In5As3S3 (space group Pmm2, orthorhombic) was studied in r2SCAN meta-GGA, where its V/N equals 28.6 Å³ per atom.
Nb2Re2S5Te3 (space group P3m1) (+2% biaxial strain in the (0001) plane) was studied in BEEF-vdW, where its V/N equals 22.3 Å³ per atom.